Simulation summary

Formula  Space group  Method  Remark  Result
tetragonal NbO₂  I4/mmm  PBEsol  -  density of states within about 0.4 eV of the Fermi energy 0.502 states/eV per atom
tetragonal ZnAu₂SiS₄  I4̄2m  BLYP  doubtful: it includes the strain energy of another functional's geometry  formation enthalpy -0.3 eV per atom
tetragonal HgMgS₂  P4̄m2  PBEsol  -  direction-averaged hole mass m_h (harmonic mean) 0.339 m₀; Voigt–Reuss–Hill shear modulus 16.69 GPa; polycrystalline Young's modulus (Hill) 45.74 GPa; c11 90.07 GPa; c12 38.80 GPa
cubic Zn₃Cu₃P₄  P4̄3m  PET-OMat-S (machine-learned potential)  -  Voigt–Reuss–Hill shear modulus 26.33 GPa; polycrystalline Young's modulus (Hill) 71.86 GPa; c11 115.3 GPa; c12 75.18 GPa; c44 31.61 GPa